Simulation summary

crystal; space group; case; functional; remark; E_f [eV per atom]
Mg7S3Te4; R3m; -; BEEF-vdW; doubtful: it includes the strain energy of another functional's geometry; -1.09
SnCu; P6/mmm, no. 191; -; r²SCAN; -; 0.12
InRhRuHf; P-43m, no. 215; -; PET-OMAD-S (machine-learned potential); -; -0.65
NiPtMoMn; Pmmm, no. 47; -; RPA@PBEsol; doubtful: it includes the strain energy of another functional's geometry; -0.16
Sn2AlNi9; I4/mmm, no. 139; I4/mmm ordering, 67% unlike pairs; GAM; doubtful: it includes the strain energy of another functional's geometry; -0.33
TiAlAuSe4; I-4, no. 82; -; LDA; -; -0.62
Pt2ZrSe4Te2; Cm, no. 8; -; r2SCAN+D3(BJ); -; -0.72
NbTaZnPb3O9; P3m1, no. 156; -; MACE-MPA-0 (machine-learned potential); -; -2.07
Hg2Zn3Se5; R3m; -; SevenNet-0 (machine-learned potential); -; -0.49
GaAuTi; P-6m2, no. 187; -; r²SCAN; -; -0.47
HgIn4Sb4Se; R3m; -; PET-OMat-S (machine-learned potential); -; -0.14
PtCo2GeSi2; P4/mmm, no. 123; -; PBEsol; -; -0.30